Computed values

| crystal | symmetry | system | theory | remark | result |
|---|---|---|---|---|---|
| α-Cr2Zr | - | +3% (111) biaxial strain | LAK | - | N(E) within ~0.2 eV of EF 0.581 states/eV per atom |
| Mo5NbW4 | P4/mmm | +2% strain along [001], no Poisson relaxation | SCAN+rVV10 | - | N(E) within ~0.2 eV of EF 0.574 states/eV per atom |
| Co4NiAl3 | P4mm | +1.12% shear strain between [001] and [100] | TM | - | N(E) within ~0.2 eV of EF 0.403 states/eV per atom; spin polarization ratio near the Fermi energy 0.52 %; highest spin magnetic moment among all atomic sites 1.831 μ_B |
| SnTe | I4/mmm | - | rVV10 | - | N(E) within ~0.2 eV of EF 0.206 states/eV per atom; mean magnitude of the group velocity on the Fermi surface 5.655 10⁵ m/s |
| CuN2Ni7 | P4/mmm | - | GGA-PBEsol | - | N(E) within ~0.2 eV of EF 1.422 states/eV per atom; spin polarization ratio near the Fermi energy -39.42 %; highest spin magnetic moment among all atomic sites 0.635 μ_B |
| Cd3Se4Sn | I4/mmm | -3% (001) biaxial strain | r²SCAN | - | N(E) within ~0.2 eV of EF 0.145 states/eV per atom; average in-plane normal stress (+ tensile, − compressive) -4.484 GPa |
| Co3Fe | Pm-3m | cell parameters taken from TiCo3 | GGA-PBEsol | doubtful | N(E) within ~0.2 eV of EF 1.046 states/eV per atom; spin polarization ratio near the Fermi energy -70.09 %; highest spin magnetic moment among all atomic sites 2.643 μ_B |
| MnB | I41/amd | - | optB88-vdW | - | N(E) within ~0.2 eV of EF 0.708 states/eV per atom; spin polarization ratio near the Fermi energy 24.76 %; highest spin magnetic moment among all atomic sites 1.706 μ_B |
| Si2Ta | C2/m | -2% [001] uniaxial strain | r²SCAN | - | N(E) within ~0.2 eV of EF 0.527 states/eV per atom; energy difference ΔE with respect to the unstrained lattice 4.896 meV per atom; uniaxial stress σ (positive in tension) -4.795 GPa |
| Ag6InSn | P-6m2 | - | DFT-LDA | - | N(E) within ~0.2 eV of EF 0.307 states/eV per atom |
| Cu2MnSc | P4/mmm | - | PBEsol+SOC | - | N(E) within ~0.2 eV of EF 0.789 states/eV per atom; highest spin magnetic moment among all atomic sites 2.540 μ_B; highest atom-resolved orbital moment mL in absolute value 0.031 μ_B |
| CV | Cmcm | - | GGA-PBEsol | - | N(E) within ~0.2 eV of EF 0.514 states/eV per atom; mean magnitude of the group velocity on the Fermi surface 4.619 10⁵ m/s |